Q: What does r2SCAN+rVV10 give for ZrNbO4 (P2_1, #4) (remark: doubtful: it includes the strain energy of another functional's geometry)?
A: The formation energy from the elements is -3.31 eV per atom.